With r2SCAN, we obtain for hexagonal Sc4GeN3 in P63/mmc, #194 a plasma frequency of 3.36 eV, a Fermi velocity vF (rms) of 6.28 ×10⁵ m/s, a λ × ρ0 of 28.3 ×10⁻¹⁶ Ω m², a minimum unscreened plasma frequency of 1.42 eV, a largest principal value of ωp of 3.99 eV and a ρλ product along the best axis of 20.4 ×10⁻¹⁶ Ω m². With r2SCAN, we obtain for monoclinic Sr2AgIn2 in C2/m, #12 a mean Bader charge on strontium atoms of 1.33 e, a mean Bader charge on silver atoms of -0.87 e and a mean Bader charge on indium atoms of -0.89 e. With r2SCAN+U, we obtain for monoclinic W4O4(PO4)5 in Cc, #9 an elastic tensor component C11 of 68.6 GPa, an elastic tensor component C12 of 39.3 GPa, an elastic tensor component C13 of 27.8 GPa, an elastic tensor component C22 of 126 GPa, an elastic tensor component C23 of 48.0 GPa and an elastic tensor component C33 of 98.8 GPa. Calculations on cubic V6PtSn in Pm-3, #200 with r2SCAN (remark: metallic, and in good metals electrons carry most of the heat) yield a K/G of 1.79, a longitudinal speed of sound of 5.52 km/s, a speed of sound (transverse waves) of 3.12 km/s, a mean acoustic wave velocity of 3.47 km/s, a Debye temperature θD of 423 K and a theoretical minimum κL of 1.1 W m⁻¹ K⁻¹. With r2SCAN, we obtain for Ni2AlGe3 in C2221 an elastic tensor component C11 of 255 GPa, an elastic tensor component C12 of 74.1 GPa, an elastic tensor component C13 of 83.5 GPa, an elastic tensor component C22 of 229 GPa, an elastic tensor component C23 of 74.6 GPa and an elastic tensor component C33 of 256 GPa. Calculations on triclinic C26H26Br2O2P2 in P-1, #2 with r2SCAN+rVV10 yield an electric field gradient Vzz at P of 5.33 ×10²¹ V/m², an EFG asymmetry parameter η at the P site of 0.02, an electric field gradient Vzz at O of 11.6 ×10²¹ V/m², an EFG asymmetry parameter η at the O site of 0.83, an O quadrupolar coupling constant CQ (absolute value) of 7.16 MHz and a highest ν_NQR(O) of 1.95 MHz. With r2SCAN, we obtain for orthorhombic ScMgZr2 in Pmm2, #25 a Mg quadrupolar coupling constant CQ (absolute value) of 7.64 MHz and a highest ν_NQR(Mg) of 2.21 MHz. Calculations on AgCdGaTe3 in Cm with GW (G0W0 from HSE06) yield a computed minimum direct band gap of 1.04 eV, a Z factor at the valence band edge of 0.77, a quasi-particle pole strength at the conduction band bottom of 0.79, a computed band-gap energy (incl. SOC) of 0.95 eV and a computed minimum direct band gap with spin-orbit coupling of 0.95 eV. With HSE06, we obtain for orthorhombic Ag2GeTe2Se in Cmc21, #36 a computed minimum direct band gap of 0.72 eV, a computed band-gap energy (incl. SOC) of 0.53 eV and a computed minimum direct band gap with spin-orbit coupling of 0.55 eV. With r2SCAN, we obtain for Y6C2Te3S in C2/m an elastic tensor component C46 of 14.1 GPa. Calculations on La4IrTeS2 in P2/m with r2SCAN+rVV10 yield a per-atom electron population of the occupied Te(5s) states of 1.5, a barycentre of the filled part of the Te 5s band referenced to the Fermi energy of -11.92 eV, a per-atom electron population of the occupied Te(5p) states of 4.3, a barycentre of the filled part of the Te 5p band referenced to the Fermi energy of -3.66 eV, a per-atom electron population of the occupied S(3p) states of 4.6 and a barycentre of the filled part of the S 3p band referenced to the Fermi energy of -4.24 eV. With r2SCAN, we obtain for La2Pd2Pt6P in Amm2 an imaginary dielectric function ε2 (interband only) at 0.5 eV of 55, an imaginary dielectric function ε2 (interband only) at 0.75 eV of 44, an imaginary dielectric function ε2 (interband only) at 1 eV of 41, an imaginary dielectric function ε2 (interband only) at 1.25 eV of 33, an imaginary dielectric function ε2 (interband only) at 1.5 eV of 31 and an imaginary dielectric function ε2 (interband only) at 2 eV of 24.